Computed values

## Zr3Pd2Al (P4/mmm), Ta_Zr defect (next to 4 Al, 4 Pd and 4 Zr), 1 out of 12
r²SCAN+SOC results
remark: doubtful: it includes the strain energy of another functional's geometry
energy of substitution: 0.8 eV

## Zr3Se4 (C2/m)
r²SCAN+SOC results
calculated E_gap: 0.0 eV

## SO3 (P2_1/c), Cu_S defect, 1 out of 8
rVV10 results
remark: doubtful: the cell isn't fully relaxed
net spin magnetic moment per cell: 3 μB
maximum spin magnetic moment on a single atom: 0.986 μB

## SrIrIn6 (Pmma), Sr_In⁰ defect (site 1 of 5), 32 atoms per supercell, pure elements as reference
r2SCAN results
ΔE_f: 0.8 eV

## Au12In3Bi (Amm2)
OFR2 results
D(E) averaged from about 0.4 eV below to about 0.4 eV above E_F: 0.287 states/eV per atom

## Ti3Nb (010) (Amm2), 9.5-Å-thick slab
HSE06 results
remark: doubtful: it includes the strain energy of another functional's geometry
γ_surf: 1.9 J/m²

## HfNb2WN4 (11-20) (P-6m2), 7.4-Å-thick slab
r2SCAN results
mean nearest-neighbour distance: 2.093 angstrom
slab thickness between the outermost nuclei: 6.049 angstrom
minimum nearest-neighbour distance: 1.997 angstrom

## Sc5BiSe4 (Immm), neutral Se vacancy (site 2 of 2), 30-atom cell
LDA results
D(E) averaged from about 0.4 eV below to about 0.4 eV above E_F: 0.617 states/eV per atom

## SrNiGe3 (I4mm), Co substituting for Ni, 1 in 5
r²SCAN-L results
D(E) averaged from about 0.4 eV below to about 0.4 eV above E_F: 0.361 states/eV per atom

## Ca4La (11-20) (R-3m), 5.7-Å-thick slab
HSE06 results
calculated E_gap: 0.0 eV

## SrIrZn2 (11-20) (R-3m), 10.7-Å-thick slab
SevenNet-0 (machine-learned potential) results
γ_surf: 0.9 J/m²

## Ca3Al2Si2 (C2/m), Ge_Al defect, 1 out of 10
r²SCAN+D3(BJ)-ATM results
D(E) averaged from about 0.4 eV below to about 0.4 eV above E_F: 0.287 states/eV per atom

## TaMo3Se8 (Pm), sheet, 1L nanosheet
r²SCAN+rVV10 results
work function: 5.5 eV

## stannite-type Cu2ZnGeTe4, Co_Cu defect, 1 out of 8
HSE06 results
remark: doubtful: the moment doesn't fit the electron count, so bands are partly filled on this k-mesh
calculated widest DOS gap near the Fermi level E_F: 0.248 eV
calculated energy gap between occupied and unoccupied states: 0.000 eV
net spin magnetic moment per cell: 2.75 μB
maximum spin magnetic moment on a single atom: 2.430 μB

## La3Cu2Zn (P4/mmm)
HISS results
D(E) averaged from about 0.2 eV below to about 0.2 eV above E_F: 0.703 states/eV per atom

## Co6Pd (100) (I4/mmm), 5.1-Å-thick slab
vdW-DF results
remark: doubtful: the cells may differ in a second way, such as a distortion that only some of them made, so their differences needn't come from the stated change
work function: 4.3 eV

## FeBi2O6 (P42/mnm), As substituting for Bi, 1 in 8
LDA results
remark: doubtful: it includes the strain energy of another functional's geometry
energy of substitution: -0.8 eV

## Ga3As2Sb (10-10) (P31m), 18.5-Å-thick slab
HSE06 results
calculated E_gap: 1.1 eV

## CaRuBi2O8 (P2/m), Va_Bi⁰ defect, 24 atoms per supercell, pure elements as reference
SOGGA results
ΔE_f: 5.6 eV

## CoRhF6 (R-3), (11-20) surface, 7.4 Å film
HSE06 results
electron affinity: 7.2 eV

## double perovskite La2NiRuO6 (010), 8.5-Å-thick slab
PBEsol results
total magnetic moment per atom: 0.3 μB per atom

## NbNiTe5 (Cmcm), sheet, 1L nanosheet
r²SCAN+D3(BJ) results
D(E) averaged from about 0.2 eV below to about 0.2 eV above E_F: 0.276 states/eV per atom

## Pt2AuSn4, (0001) film, ~9 Å thick, indexed on the ordered crystal's axes, outermost Sn replaced by Al
r2SCAN results
remark: doubtful
D(E) averaged from about 0.2 eV below to about 0.2 eV above E_F: 0.478 states/eV per atom

## InGaSb2 (Pmc21), (010) surface, 7.7 Å film
MS0 results
remark: doubtful: it includes the strain energy of another functional's geometry
γ_surf: 0.4 J/m²